Formula & Symmetry & Case & experimental value & Functional & Remark & Result \\
\hline
HfTaC$_{2}$(110) slab & P4/mmm, tetragonal & 9.0 Å thin film & - & DFT-PBE & - & calculated band gap 0.00 eV \\
SnGeSeTe & Pm, monoclinic & 2D sheet, thickness of 2 layers & - & rev-vdW-DF2 & - & average nearest-neighbor distance ⟨d$_{NN}$⟩ 2.738 Å; separation of the outermost nuclei along the surface normal 20.30 Å; mean interlayer distance 11.54 Å \\
TiWMoC$_{2}$ & R3m, rhombohedral & neutral C vacancy (next to 3 Mo and 3 W), relative to the pure elements, supercell of 35 atoms & - & SCAN & doubtful: it includes the strain energy of another functional's geometry & defect formation enthalpy ΔH$_{f}$ -0.95 eV \\
Cu2GaBS4 & I-4 & (100) surface, 7.6 Å film & - & DFT-PBEsol & - & ionization potential 5.39 eV \\
InGa$_{2}$Al$_{3}$Sb$_{6}$ & C2, monoclinic & - & - & PET-OMat-S+D3(BJ) (machine-learned potential) & - & speed of sound (longitudinal, polycrystalline) 4.176 km/s; S-wave velocity of the polycrystalline material 2.313 km/s; Debye temperature Θ$_{D}$ from the average sound velocity 247.1 K \\
Li$_{2}$ZnCdP$_{2}$ & P-4m2, tetragonal & Pb incorporated on the Li sublattice (4-fold site), 25% Pb doping & - & rSCAN & - & calculated max. energy gap near E$_{F}$ 0.358 eV; calculated E$_{LUMO}$ − E$_{HOMO}$ 0.000 eV \\
w-InN & - & neutral In vacancy, 36-atom simulation cell, In-rich chemical potentials & - & DFT (LDA) & doubtful: it includes the strain energy of another functional's geometry & defect formation enthalpy ΔH$_{f}$ 6.78 eV \\
MgSiO$_{3}$ & C2/m, monoclinic & neutral O vacancy (next to 1 Mg and 2 Si), cell size N$_{atoms}$ = 30 & undoped MgSiO3 (enstatite, Pbca): band gap = 8.8 eV (300 K, normal-incidence specular reflectance) & HSE06@PBE & - & calculated max. energy gap near E$_{F}$ 3.401 eV; calculated E$_{LUMO}$ − E$_{HOMO}$ 3.401 eV \\
ZrTiSi2 & P21/m & - & - & DFT-PBE & - & density of states within about 0.2 eV of the Fermi energy 0.284 states/eV per atom \\
rocksalt ScSb(001) slab & Fm-3m, cubic & 14.7 Å thin film & - & DFT-PBE & - & E$_{surf}$ 0.53 J m-2 \\
NaMo3S3 & P63/m & - & - & DFT-PBE & - & calculated band gap 0.00 eV \\
BaCd2Sb2 & P-3m1 & (11-20) surface, 7.3 Å film & - & MACE-MPA-0 (machine-learned potential) & - & E$_{surf}$ 0.44 J m-2 \\
InGaAlP$_{3}$(010) slab & Imm2, orthorhombic & 6.0 Å thin film & - & HSE06@PBE & - & ionization potential 5.78 eV \\
MgO & - & (110) thin film, t ≈ 10 Å, outermost Mg atoms replaced with Zn & - & DFT-r2SCAN & - & conduction band minimum below the vacuum level 4.26 eV \\
SnGeO4 & P21/c & (001) surface, 7.4 Å film & - & DFT-PBEsol & - & conduction band minimum below the vacuum level 6.48 eV \\
Al$_{3}$PAs$_{2}$(010) slab & Imm2, orthorhombic & 18.0 Å thin film & - & LAK & doubtful: it includes the strain energy of another functional's geometry & E$_{surf}$ 0.90 J m-2 \\